Task: estimate the r2SCAN+rVV10 result for ReClF₄ (Cm).
Answer: net magnetic moment 0.00 μB per atom

Task: estimate the r²SCAN result for Li4Ta2S7 (Cm).
Answer: net magnetic moment 0.00 μB per atom

Q: What does GGA-PBE give for InLi₃ (P2₁/m)?
A: The net magnetic moment is 0.00 μB per atom.

Q: What does r²SCAN give for Cs2SiF6 (P63mc)?
A: The net magnetic moment is 0.00 μB per atom.